Calculated properties

Within r²SCAN, molybdenum dioxide(311) surface in Fm-3m, No. 225 (t_film = 8.9 Å) is found to have a net magnetization of 0.67 μ_B/atom. Rb2TiF5(010) surface in Immm, No. 71 (t_film = 6.3 Å) was studied in GGA-PBEsol, where its net magnetization equals 0.12 μ_B/atom. IrNiO4 in I41md, No. 109 was studied in DFT-LDA, where its net magnetization equals 0.00 μ_B/atom. Within DFT-LDA, L10 FeNi(110) surface (t_film = 8.7 Å) is found to have a net magnetization of 1.66 μ_B/atom. Within GAM, NiAsO4(110) surface in I41md, No. 109 (t_film = 13.2 Å) is found to have a net magnetization of 0.17 μ_B/atom. Within r2SCAN+rVV10, CoPt2Ni(11-20) surface in R-3m, No. 166 (t_film = 12.0 Å) is found to have a net magnetization of 0.89 μ_B/atom. Within v2-sregTM, the (100) surface of SrFeRhAs2 in I-4m2 (7.9 Å film) is found to have a net magnetization of 0.36 μ_B/atom. Within r²SCAN, MnPt7Ge2 in I4/mmm is found to have a net magnetization of 0.45 μ_B/atom. A (110) film of Ti2VSn (about 12 Å thick (on the ordered crystal's own axes), with Ge for the outermost Sn) was studied in BEEF-vdW (remark: doubtful: the cells may be in different spin or electronic states, so their differences needn't come from the stated change), where its net magnetization equals 0.31 μ_B/atom. Within r²SCAN, Ti4CoIr3 in Cmmm, No. 65 is found to have a net magnetization of 0.27 μ_B/atom. Within GGA-PBEsol, Hf2Zr2Ir2CoNi in P-4m2 is found to have a net magnetization of 0.11 μ_B/atom. CoCuAl5(11-20) surface in R3m, No. 160 (t_film = 4.2 Å) was studied in GGA-PBEsol (remark: doubtful), where its net magnetization equals 0.15 μ_B/atom.